Calculated properties

Crystal  Space group  Functional  Remark  Result
intermetallic OsIn2  Fddd  DFT (PBEsol)  doubtful  volumetric mass density 12.87 g/cm3
intermetallic Co2AgAl3  P3m1  DFT (PBEsol)  -  volumetric mass density 6.040 g/cm3; mean nearest-neighbour (NN) spacing 2.576 angstrom; a-axis length 2.735 angstrom; c-axis length 13.01 angstrom; mean bond length between the Ag site and its 12 nearest neighbours 2.752 angstrom
sodium indium gallium selenide NaInGa4Se8  P-42m  DFT (PBEsol)  -  volumetric mass density 4.615 g/cm3; mean nearest-neighbour (NN) spacing 2.468 angstrom; a-axis length 5.462 angstrom; c-axis length 12.65 angstrom; mean bond length between the Na site and its 4 nearest neighbours 2.859 angstrom
PtAg15  P-6m2  DFT (r2SCAN)  -  volumetric mass density 10.96 g/cm3; mean nearest-neighbour (NN) spacing 2.880 angstrom; a-axis length 5.786 angstrom; c-axis length 9.472 angstrom; mean bond length between the Ag site and its 12 nearest neighbours 2.896 angstrom